Computed values

Formula	Symmetry	Case	Theory	Calculated band gap [eV]
pyrite-type MnSe2	Pa-3	on the r2SCAN structure	G0W0@r2SCAN+U	1.90